Computed values

Formula & Space group & Functional & Remark & Surface energy per unit area [J m-2] \\
\hline
GeSiB5(021) surface & C2, No. 5 & DFT (r2SCAN) & may be polar & 2.46 \\